Calculated properties

Q: What does LDA give for Zn4Cd6SeSTe8 [P1]?
A: The hole conductivity effective mass (directional harmonic mean) is 0.153 m0.

Q: What does LDA give for Fe6CoNi intermetallic [P4/mmm]?
A: The mixing enthalpy with respect to Fm-3m Fe3Co and Fm-3m Fe3Ni is -1.413 meV/atom.

Q: What does r2SCAN give for the (100) surface of SrRhGe3 [I4mm] (6.6 Å film)?
A: The work function Φ is 3.76 eV.

Task: estimate the SevenNet-l3i5 (machine-learned potential) result for the (100) surface of Fe3Ni4Ga intermetallic [I4/mmm] (3.5 Å thin film).
Answer: E_surf 1.67 J/m²

Q: What does r2SCAN give for a Re(In) center in zinc-blende indium phosphide (1 in every 16 substituted)?
A: The substitution energy is 2.30 eV.

Q: What does MACE-MPA-0 (machine-learned potential) give for the beryllium mercury zinc sulfide BeHgZn2S4 [R3m]?
A: The volume is 20.3 A^3/atom.

Q: What does PET-OMAD-S (machine-learned potential) give for CdHg3S2TeSe [Imm2]?
A: The E_f is -0.25 eV atom⁻¹.

Task: estimate the optB88-vdW result for the (010) surface of TiNbNi intermetallic [Ima2] (6.1 Å thin film) (remark: doubtful: it includes the strain energy of another functional's geometry).
Answer: E_surf 2.52 J/m²

Task: estimate the r2SCAN result for the (100) surface of zirconium titanium nitride Zr2TiN [Immm] (9.9 Å thin film).
Answer: calculated bandgap energy 0.00 eV

Q: What does AM05 give for MnAgCuAl intermetallic [F-43m]?
A: The largest on-site spin moment is 3.653 μ_B.

Task: estimate the SevenNet-0 (machine-learned potential) result for a V(S) (q = 0) center (site 2 of 3) in Pb2Cd2S3Te [P1] (32-atom host supercell, chemical potentials taken from the elemental phases).
Answer: energy of formation 1.12 eV

Task: estimate the HSE06 result for the calcium zinc gallium silicide Ca2Zn4Ga3Si [P-4m2].
Answer: density of states N(E) averaged over approximately E_F ± 0.4 eV 0.275 states/eV per atom